First-principles data

* ordered In0.75Ga0.25P (R3m): PBEsol lattice constant a 4.079 Å, lattice constant c 40.08 Å, density 4.643 g/cm³, mean distance to the nearest neighbour 2.470 Å